First-principles data

Formula, Symmetry, Case, Theory, Remark, Result
amorphous GaZnO_x (Ga/Zn = 2/1), -, "O atom (neighbours Ga at 1.81 Å (which has 4 O), Zn at 1.93 Å (4 O), Zn at 1.93 Å (4 O)), no defects, quench #6, broadening = 1 eV, energy calibrated to expt. ZnO peak", r²SCAN with half a core hole, such values missed their lab check; a learned potential made the glass, onset energy of the oxygen K-edge NEXAFS spectrum at the 0.25 Mb level 532.23 eV; centroid energy of the O K-edge absorption spectrum between 528 and 548 eV 538.99 eV; photon energy of the 1st of 2 absorption maxima at the oxygen K edge 536.3 eV; hν at the 2nd of 2 O K-edge absorption maxima 547.3 eV
monolayer ZrS2 on a polar monolayer of CuGaP2Se6, -, "√3×√3 on 1×1 cells, rotated by 30°, the polar layer strained to fit, the polar layer's dipole towards ZrS2, which lies on its side with the Cu", optB86b-vdW, not checked against measurements, energy of the valence band top measured from the vacuum level above -5.695 eV; conduction-band minimum (CBM) measured from the upper-surface vacuum level -5.459 eV
reduction [Cu(C6H5O)(H2O)5]⁺ + e⁻ = [Cu(C6H5O)(H2O)] + 4 H2O in aqueous solution, -, "ligand, in any protonation state: phenolate", ωB97M-V/C-PCM//B3LYP-D4 with no outer waters and a literature proton hydration energy, the same calculation in ωB97M-V/SMD missed its lab check, E°_red (vs. SHE) 0.68 V
ZnS (zinc sulphide), P63mc, "wurtzite phase, under uniaxial tensile stress in the [2-1-10] direction", DFT-r2SCAN, -, true axial stress σt under 1% tensile strain 0.94 GPa; true axial stress σt under 2.5% tensile strain 2.29 GPa; true axial stress σt under 5% tensile strain 4.36 GPa; true axial stress σt under 7.5% tensile strain 6.15 GPa; true axial stress σt under 10% tensile strain 7.69 GPa; true axial stress σt under 12.5% tensile strain 8.97 GPa